HSE06 hybrid DFT run on CsO₂Cl (Cmcm), +3% isotropic strain within the (100) plane finished: maximum distance from Cs to its first-shell neighbors = 3.420 angstrom, out-of-plane strain ε⊥ for the (100) orientation = -2.545 %